First-principles data

Ta₄Ti₇O₂₄ (Pmmm) by r2SCANh (remark: without LO-TO splitting) => maximum zone-center phonon frequency (no LO-TO splitting) 954 cm-1
RuTiYO₆ (Pna2₁) by DFT-r2SCAN (remark: without LO-TO splitting) => maximum zone-center phonon frequency (no LO-TO splitting) 803 cm-1
TaScO₄ (P4̄2₁m) by DFT-r2SCAN (remark: without LO-TO splitting) => maximum zone-center phonon frequency (no LO-TO splitting) 857 cm-1
HfPbF₆ (Cmme) by DFT-r2SCAN (remark: without LO-TO splitting) => maximum zone-center phonon frequency (no LO-TO splitting) 571 cm-1
Bi₃S₄Cl (P2₁/m) by DFT-r2SCAN (remark: without LO-TO splitting) => maximum zone-center phonon frequency (no LO-TO splitting) 286 cm-1
CsCN₃ (P1̄) by DFT-HSE06 (remark: without LO-TO splitting) => maximum zone-center phonon frequency (no LO-TO splitting) 2209 cm-1
SrB₂O₄ (P2₁/c) by DFT-r2SCAN (remark: without LO-TO splitting) => maximum zone-center phonon frequency (no LO-TO splitting) 1199 cm-1
FeSi₂O₅ (Cccm) by PBEsol+U (remark: without LO-TO splitting) => maximum zone-center phonon frequency (no LO-TO splitting) 1180 cm-1
CsNbO2F2 (Amm2) by DFT-r2SCAN (remark: without LO-TO splitting) => maximum zone-center phonon frequency (no LO-TO splitting) 652 cm-1
CuV2O6 (P-1) by r2SCAN+U (remark: without LO-TO splitting) => maximum zone-center phonon frequency (no LO-TO splitting) 972 cm-1
AlGaCdSiAs₄ (I4̄) by r2SCANh (remark: without LO-TO splitting) => maximum zone-center phonon frequency (no LO-TO splitting) 392 cm-1
NaTaNb2O5F6 (C2/c) by r2SCANh (remark: without LO-TO splitting) => maximum zone-center phonon frequency (no LO-TO splitting) 897 cm-1